DFT results

We ran transition-state theory on r2SCAN+rVV10 on the ligand transfer F* + SiHCl(CH3)2 → Cl* + SiHF(CH3)2, which hands Cl to a top Si atom (originally bonded to 3 O and 1 F) on α-cristobalite SiO<sub>2</sub>(101), θ(F) = 4.9 nm⁻² (surface unit cell of 1.63 nm²) (remark: this method missed its lab check on barriers) and found that its log10 of the pseudo-first-order rate constant in s⁻¹ per free site, from the gas at 1 Torr and 150 °C is -17.9, its log10 of the pseudo-first-order rate constant in s⁻¹ per free site, from the gas at 1 Torr and 250 °C is -14.3, its log10 of the pseudo-first-order rate constant in s⁻¹ per free site, from the gas at 1 Torr and 350 °C is -11.9, its log10 k<sub>ads</sub>→TS (s⁻¹) at 150 °C, adsorbed state as reactant is -10.8, its log10 k<sub>ads</sub>→TS (s⁻¹) at 250 °C, adsorbed state as reactant is -6.5 and its log10 k<sub>ads</sub>→TS (s⁻¹) at 350 °C, adsorbed state as reactant is -3.6.

When the reaction PH3(g) → PH2* + H* (dissociative adsorption; PH2 goes to the Si atom and H to the Ge atom) at neighbouring atoms of two dimers in one row (bare Si and bare Ge) on clean Si(001)-2×1 (2.36 nm² cell) is calculated with transition-state theory on RPBE//r2SCAN+rVV10 (remark: r2SCAN+rVV10 missed its lab check on barriers; a state with two lone dangling bonds may have a lower, spin-polarized form), the lg(r/s⁻¹) per free surface site, gas → TS, 1 Torr, 800 °C is 2.3, the lg(r/s⁻¹) per free surface site, gas → TS, 1 Torr, 1000 °C is 2.4, the log10 k<sub>ads</sub>→TS (k in s⁻¹) at 400 °C is 8.6, the log10 k<sub>ads</sub>→TS (k in s⁻¹) at 600 °C is 9.5, the log10 k<sub>ads</sub>→TS (k in s⁻¹) at 800 °C is 10.0 and the log10 k<sub>ads</sub>→TS (k in s⁻¹) at 1000 °C is 10.5.

When the reaction NH3(g) → NH2* + H* (dissociative adsorption) at neighbouring atoms of two dimers in one row (bare Si and bare Si) on clean Si(001)-2×1 (2.36 nm² cell) is calculated with transition-state theory on rev-vdW-DF2//r2SCAN+rVV10 (remark: r2SCAN+rVV10 missed its lab check on barriers; the path was followed in a higher electronic state), the lg(r/s⁻¹) per free surface site, gas → TS, 1 Torr, 600 °C is 4.9, the lg(r/s⁻¹) per free surface site, gas → TS, 1 Torr, 800 °C is 4.4, the lg(r/s⁻¹) per free surface site, gas → TS, 1 Torr, 1000 °C is 4.1, the log10 k<sub>ads</sub>→TS (k in s⁻¹) at 400 °C is 6.4, the log10 k<sub>ads</sub>→TS (k in s⁻¹) at 600 °C is 7.8 and the log10 k<sub>ads</sub>→TS (k in s⁻¹) at 800 °C is 8.7.